First-principles data

| Crystal | Theory | Remark | Shortest adsorbate-to-substrate Cl–Rh bond distance [Å] | Shortest adsorbate-to-substrate Si–Rh bond distance [Å] | max. Cl-Si bond length (adsorbate) [Å] |
|---|---|---|---|---|---|
| SiCl₃ adsorbed on the Rh(100) surface | rev-vdW-DF2 | some starts fell apart, so it may be short-lived | 2.51 | 2.25 | 2.25 |